| Formula | Symmetry | Theory | Net moment [μB per atom] |
|---|---|---|---|
| β-lithium nitride | - | DFT-HSE06 | 0.0 |
| monoclinic CuLuSe2 | P2/m, #10 | DFT-r2SCAN | 0.0 |
| trigonal Ta2HfKN4 | P-3m1, #164 | DFT-PBEsol | 0.0 |
| rhombohedral Mo2CdMgSr2Ba2O12 | R-3, #148 | r²SCAN+rVV10 | 0.0 |
| Sr4Sb2S | I-42d | r²SCAN+rVV10 | 0.0 |
| Au8GeAs15 | P1 | DFT-r2SCAN | 0.0 |
| cubic hafnium ditelluride (HfTe2) | Fd-3m, #227 | optB86b-vdW | 0.0 |
| monoclinic ZnHg8Te9 | C2, #5 | r²SCAN+rVV10 | 0.0 |
| rhombohedral Ga3Ni2Li3 | R-3m, #166 | DFT-r2SCAN | 0.0 |
| orthorhombic ZnMg2O3 | Cmcm, #63 | DFT-r2SCAN | 0.0 |
| Cu2ZnGe5P8 | C2 | DFT-r2SCAN | 0.0 |
| Ba5Sn2O9 | C2/m | DFT-r2SCAN | 0.0 |